Simulation summary

beta-Fe$_2$PO$_5$, at 2.5 GPa; r2SCAN; net moment 0.0 μB per atom
orthorhombic K$_2$YV$_5$O$_{15}$ (space group No. 65); PBE+U; net moment 0.0 μB per atom